compound & symmetry & system & functional & remark & static relative permittivity \\
\hline
HfSi5N8 & R-3m & - & DFT (PBE) & - & 21 \\
BiTeCl & P63mc & biaxial ε∥ = -0.8%, (0001) plane & PBE+D3(BJ) & doubtful & 23 \\
WMoSe2Te2 & P-6m2 & -0.75% biaxial strain in the (0001) plane & PBE+D3(BJ) & doubtful & 18 \\
cubic BAs & - & sheared by +1.12% between the [001] and [110] axes & DFT (PBEsol) & - & 10 \\